Calculated properties

Crystal & Symmetry & Case & lab value & Functional & Result \\
\hline
tetragonal bismuth oxybromide & - & (001) in-plane biaxial strain of +0.8% & unstrained BiOBr (P4/nmm): smallest direct gap = 3.0 eV (293 K, optical absorption) & HSE06@PBE & calculated smallest direct gap 3.165 eV \\
ordered Sn₀.₅Si₀.₅O₂ & P6₃ & (0001) plane strained biaxially by -3%, remaining dimensions unchanged & - & LDA & calculated band gap 2.86 eV \\